DFT results

With PBEsol ΔSCF on r2SCAN+rVV10 geometries, we obtain for a C atom (bonded to H and 2 O) of intact adsorbed HCOOH on aminated (001)-oriented monoclinic HfO₂ with surface densities of 3.8 nm⁻² for bridging NH₂ and 3.8 nm⁻² for bridging OH (surface coverage 0.95 nm⁻²) (remark: not checked against measurements; the surface is metastable, as it has a lower form; at best metastable, as a reacted form is lower; less sure, as electrons probably drifted into a level that the hole pulls down) a C 1s core-level binding energy shift ΔEB referenced to C coordinated by H and 2 O in the free HCOOH molecule of -1.90 eV.
Calculations on a C atom (in CO; bonded to O, and to N and Si of the surface) of reacted Mo(CO)6 (split into C5MoO5 (on N and Si) and CO (on N and Si)) on bare β-Si3N4(0001) (coverage 0.67 per nm²) with r2SCAN ΔSCF on r2SCAN+rVV10 geometries (remark: not checked against measurements; the surface is metastable, as it has a lower form; other products may be lower; less sure, as electrons probably drifted into a level that the hole pulls down) yield a C 1s XPS chemical shift vs. C bonded to O and Mo in gaseous molybdenum hexacarbonyl of -0.72 eV and a final-state (screening) part of the C 1s shift (relative to C bonded to O and Mo in gaseous hexacarbonylmolybdenum) of -1.12 eV.
Calculations on a C atom (bonded to 3 H and N) of intact adsorbed HNEtMe on pristine Rh(111) (surface coverage 1.01 nm⁻²) with r2SCAN ΔSCF on r2SCAN+rVV10 geometries (remark: not checked against measurements) yield a core-level C 1s binding-energy shift (relative to C bonded to 3 H and N in gaseous HNEtMe, after adding the adsorbate-free surface's work function) of -0.60 eV, an initial-state part of the C 1s shift (relative to C bonded to 3 H and N in gaseous HNEtMe, after adding the adsorbate-free surface's work function) of 1.83 eV and a final-state (screening) part of the C 1s shift (relative to C bonded to 3 H and N in gaseous HNEtMe, after adding the adsorbate-free surface's work function) of -2.43 eV.
Calculations on a C atom (in C6H5CoO; bonded to H, 2 C and Co; one of 5 alike) of the adsorbed product of the step CoCp(CO)2 → Co(C5H5)(CO)* + CO* on pristine Pd(111) (surface coverage 0.95 nm⁻²) with r2SCAN ΔSCF on r2SCAN+rVV10 geometries (remark: not checked against measurements; may be in another magnetic state; the product may have lower forms) yield a core-level C 1s binding-energy shift (relative to C bonded to H, 2 C and Co in gaseous CoCp(CO)2, after adding the adsorbate-free surface's work function) of -1.57 eV, an initial-state part of the C 1s shift (relative to C bonded to H, 2 C and Co in gaseous CoCp(CO)2, after adding the adsorbate-free surface's work function) of 0.95 eV and a final-state (screening) part of the C 1s shift (relative to C bonded to H, 2 C and Co in gaseous CoCp(CO)2, after adding the adsorbate-free surface's work function) of -2.52 eV.
With PBEsol ΔSCF on r2SCAN+rVV10 geometries, we obtain for a C atom (bonded to H and 2 C, and to 2 Ru of the surface; one of 2 alike) of intact adsorbed (2,4-dimethylpentadienyl)(ethylcyclopentadienyl)ruthenium on pristine Ru(0001) (surface coverage 0.99 nm⁻²) (remark: not checked against measurements; partly dissociated, with a bond stretched by over 18%) a core-level C 1s binding-energy shift (relative to C bonded to H, 2 C and Ru in gaseous Ru(EtCp)(dmpd), a mean over 2 such atoms, after adding the adsorbate-free surface's work function) of 0.02 eV.
Calculations on a C atom (in C6H18N3Ti; bonded to 3 H and N; one of 6 alike) of the adsorbed product of the step O-H* + Ti(NMe2)4 → O-Ti(NMe2)3* + HNMe2 on OH-terminated β-Ga₂O₃(010) with 5.8 terminal and 5.8 bridging hydroxyls per nm² (surface coverage 0.73 nm⁻²) with r2SCAN ΔSCF on r2SCAN+rVV10 geometries (remark: not checked against measurements; the product may have lower forms) yield a C 1s core-level shift vs. C bonded to 3 H and N in gas-phase Ti(NMe2)4, averaged over 8 such atoms of -0.31 eV, an initial-state part of the C 1s shift (relative to C bonded to 3 H and N in gaseous Ti(NMe2)4, a mean over 8 such atoms) of 0.55 eV and a final-state (screening) part of the C 1s shift (relative to C bonded to 3 H and N in gaseous Ti(NMe2)4, a mean over 8 such atoms) of -0.86 eV.
Calculations on a C atom (in C6H16NSi; bonded to 3 H and C; one of 4 alike) of reacted SiH3(NiPr2) (split into C6H16FNSi (with F from the slab, with no bond to the surface) and H (on Si)) on dimerized Si(100) (2×1) with a monolayer of F, one on each dimer atom (surface coverage 0.85 nm⁻²) with HSE06 ΔSCF on r2SCAN+rVV10 geometries (remark: not checked against measurements; other products may be lower) yield a ΔEB(C 1s) relative to C coordinated by 3 H and one C in SiH₃(NiPr₂) gas of -0.18 eV.
With r2SCAN ΔSCF on r2SCAN+rVV10 geometries, we obtain for a C atom (bonded to H and 2 C, and to Zn of the surface) of intact adsorbed acetylacetone (enol) on (0001) face of wurtzite-structure ZnO after hydroxylation, carrying 5.6 OH bridges per nm² (surface coverage 0.92 nm⁻²) (remark: not checked against measurements; the slab has an unscreened polarization field; at best metastable, as a reacted form is lower; a bond of the surface opens) a C 1s XPS chemical shift vs. C bonded to H and 2 C in the free acetylacetone (Hacac) molecule of -2.90 eV, an initial-state part of the C 1s shift (relative to C bonded to H and 2 C in gaseous Hacac) of -1.31 eV and a final-state (screening) part of the C 1s shift (relative to C bonded to H and 2 C in gaseous Hacac) of -1.59 eV.